{"formula": "InGaZnO4 (IGZO)", "sg": "R3m", "case": "Cd_In center, on 1 of 4 sublattice sites", "xc": "DFT-PBEsol", "substitution energy [eV]": 2.8}
{"formula": "Ga8Cu3Pd2", "sg": "Cmmm", "case": "Zn_Ga center (next to 4 Cu, 4 Ga and 2 Pd), on 1 of 16 sublattice sites", "xc": "WC", "remark": "doubtful: it includes the strain energy of another functional's geometry", "substitution energy [eV]": 0.1}
{"formula": "Al3GaIn4N8", "sg": "Pm", "case": "Cd_In center (site 2 of 4), on 1 of 8 sublattice sites", "xc": "DFT-HSE06", "substitution energy [eV]": 2.7}
{"formula": "ordered Sn0.25Ge0.75Te", "sg": "R3m", "case": "Hg_Ge center, on 1 of 12 sublattice sites", "xc": "DFT (LDA)", "remark": "doubtful: it includes the strain energy of another functional's geometry", "substitution energy [eV]": 0.2}
{"formula": "Ga2Mg5Ca", "sg": "Immm", "case": "Si_Ga center, on 1 of 6 sublattice sites", "xc": "DFT-r2SCAN", "substitution energy [eV]": 0.1}
{"formula": "YZrBi", "sg": "I4/mmm", "case": "Pb substituting for Bi, 1 in 10", "xc": "DFT-PBEsol", "substitution energy [eV]": 0.5}
{"formula": "Au6GeBi2", "sg": "P-3", "case": "Mg_Bi center, on 1 of 6 sublattice sites", "xc": "WC", "remark": "doubtful: it includes the strain energy of another functional's geometry", "substitution energy [eV]": -1.1}
{"formula": "Al4Ga2N3P3", "sg": "P3m1", "case": "In_Ga center (4-fold site), on 1 of 8 sublattice sites", "xc": "MACE-MPA-0+D3(BJ) (machine-learned potential)", "substitution energy [eV]": 1.4}
{"formula": "Sn2Pb5Se2Te5", "sg": "Cm", "case": "Ga_Pb center (site 5 of 5), on 1 of 15 sublattice sites", "xc": "r2SCAN+SOC", "remark": "doubtful: it includes the strain energy of another functional's geometry", "substitution energy [eV]": 0.8}
{"formula": "Au7K4Ge2", "sg": "R-3m", "case": "Al_Ge center, on 1 of 4 sublattice sites", "xc": "r2SCAN+SOC", "remark": "doubtful: it includes the strain energy of another functional's geometry", "substitution energy [eV]": -0.1}
{"formula": "ordered W0.5Mo0.5Si", "sg": "P4mm", "case": "Ta_Mo center, on 1 of 8 sublattice sites", "xc": "DFT-PBEsol", "substitution energy [eV]": 0.1}
{"formula": "AlInPSb", "sg": "Pmc2_1", "case": "Sn_Sb center, on 1 of 8 sublattice sites", "xc": "DFT (LDA)", "remark": "doubtful: it includes the strain energy of another functional's geometry", "substitution energy [eV]": 0.6}